{"compound": "CdPb4Se5", "space_group": "I4/mmm", "system": "-1% biaxial strain in the (110) plane", "method": "HSE06", "theoretical minimum vertical band gap [eV]": 1.012, "harmonic mean of the directional hole effective masses [mₑ]": 0.227, "E(ε) − E(0) [meV/atom]": 2.275, "average in-plane stress (tensile positive) [GPa]": -1.327}